Calculated properties

Compound; Symmetry; Case; Theory; Result
C2V3; #127; -; LAK; density of states within about 0.4 eV of the Fermi level 0.489 states/eV per atom
AlCaPt2Sc; #119; -; HSE03; density of states within about 0.4 eV of the Fermi level 0.455 states/eV per atom
Al8IrNi2Rh4Ru; #44; -; PBEsol; "density of states within about 0.4 eV of the Fermi level 0.378 states/eV per atom; energy of mixing from RuRh2NiAl4 and IrRh2NiAl4 in the Amm2 structure 2.097 meV/atom"
Ag15Pd; #187; neutral silver self-interstitial, 32-atom cell; HSE12; density of states within about 0.4 eV of the Fermi level 0.215 states/eV per atom